Calculated properties

We ran PBEsol on Y3GaO6 (Cmc21) (+1.6% uniaxial strain along [100]) and found that its energy relative to the unstrained cell is 2.140 meV/atom and its uniaxial stress, positive in tension is 3.474 GPa.

We ran rVV10 on C₄H₈N₁₀O₈ (P-1) (remark: without LO-TO splitting) and found that its top optical phonon is 3344 cm⁻¹.

When As₂S₃ (R-3c) is calculated with LDA (remark: doubtful: the gap is so narrow that the bands may be crossed or inverted), the calculated smallest direct gap is 0.393 eV. Experiment gives As2S3 (phase not stated) a smallest direct gap of 2.9 eV (single crystal, optical absorption and reflectivity).

When Ag₂AlBaMg (I-4m2) (under uniaxial strain of +0.5% in the [110] direction) is calculated with MACE-MPA-0 (machine-learned potential), the volume is 25.5 Å³ per atom.